{"formula": "Cs4PtAu3", "sg": "No. 10", "xc": "r2SCAN+rVV10", "volume [Å³/atom]": 38}
{"formula": "BaIrF", "sg": "No. 166", "xc": "r2SCAN+rVV10", "volume [Å³/atom]": 22}
{"formula": "V2O5", "sg": "No. 150", "expt.": "V2O5 (Pmmn): formation enthalpy = -1558 kJ/mol (298 K)", "xc": "r2SCAN+rVV10", "formation energy [eV/atom]": -2.4}
{"formula": "RbNb3O8", "sg": "No. 63", "xc": "the Bethe-Salpeter equation (on r2SCAN's bands)", "binding energy of the lowest singlet exciton by the Bethe-Salpeter equation [eV]": 0.894, "height of the first bright exciton above the lowest singlet [meV]": 323, "separation of the lowest singlet from the first that isn't dark [meV]": 159, "total oscillator strength of the first bright exciton [per nm³]": 1.38, "best-polarised oscillator strength of the first bright exciton [per nm³]": 4.2, "height of the lowest singlet exciton above the lowest triplet [meV]": 32.4}
{"formula": "RbCd2", "sg": "No. 227", "xc": "DFT-r2SCAN", "volume [Å³/atom]": 32}
{"formula": "MgMo3SeS3", "sg": "No. 2", "xc": "DFT-r2SCAN", "formation energy [eV/atom]": -1.0}
{"formula": "Mn3Cl8", "sg": "P2", "xc": "DFT-HSE06", "calculated band gap [eV]": 1.4}
{"formula": "CsCl3", "sg": "No. 166", "xc": "r2SCAN+rVV10", "density [g/cm³]": 3.24, "energy above competing phases [meV/atom]": -23, "cohesive energy [eV/atom]": 2.51}